Calculated properties

## amorphous InGaZnO4 (cooled at 270 K/ps), O atom (bonded to 2 In and 2 Zn; 3.61 Å from the defect) at an O vacancy holding one H (charge +1; as H on metal; the missing O was bonded to 1 In and 2 Zn; nearest metals Zn at 1.8 Å, In at 2.2 Å, Zn at 2.3 Å, In at 2.8 Å and Ga at 3.1 Å)
HSE06 on r2SCAN geometries results
remark: such values missed their lab check; a learned potential made the glass; includes a lasting rearrangement of the glass; the sign means little, as η is near 1
C_Q(¹⁷O): 4.28 MHz